{"compound": "S1 Sc2 Sn1", "space_group": "R-3m, No. 166", "method": "r2SCAN", "computed fundamental gap including spin–orbit effects [eV]": 0.00}
{"compound": "AgInP2O7", "space_group": "P21/c", "method": "r2SCAN", "average Bader volume of Ag [Å^3]": 20.6, "average Bader volume of In [Å^3]": 11.2, "average Bader volume of P [Å^3]": 2.8, "average Bader volume of O [Å^3]": 15.0}